At the r²SCAN ΔSCF on r²SCAN+rVV10 geometries level, an O atom (in C6MoO5; bonded to C; one of 4 alike) of reacted Mo(CO)6 (split into C6MoO5 (on Si and Ti) and O (on Si and Ti)) on clean (001) face of TiSi2 in the C54 structure (coverage 0.64 per nm²) (remark: not checked against measurements; the thin slab distorts; the surface is metastable, as it has a lower form; other products may be lower) shows an O 1s XPS chemical shift (work function of the adsorbate-free surface added) from O bound to C in gas-phase molybdenum hexacarbonyl of -3.47 eV, an initial-state part of the O 1s shift (relative to O bonded to C in gaseous hexacarbonylmolybdenum, after adding the adsorbate-free surface's work function) of -1.23 eV and a final-state (screening) part of the O 1s shift (relative to O bonded to C in gaseous hexacarbonylmolybdenum, after adding the adsorbate-free surface's work function) of -2.24 eV.

At the PBEsol ΔSCF on HSE06 geometries level, an O atom (bonded to 1 H at 0.98 Å, 1 Si at 1.67 Å and 1 Hf at 2.35 Å; bonded to the added H; 0.5 Å into the amorphous SiO2 from the interface) at an O vacancy with added 2 H (charge +4; 0.7 Å into the amorphous SiO2 from the interface) in a stack of o-phase Hf0.5Zr0.5O2(100) on an amorphous SiO2 layer (remark: atoms' shifts narrowly missed their lab check; one small model of the interface; the alloy is an ordered stand-in; the passivant doesn't stay bonded at the defect) shows a ΔEB(O 1s) relative to the same atom in the defect-free system of 2.97 eV, an initial-state part of the defect-induced O 1s BE shift (same atom, with vs. without the defect) of 2.35 eV and a final-state term of ΔEB(O 1s) relative to the same atom in the defect-free model of 0.62 eV.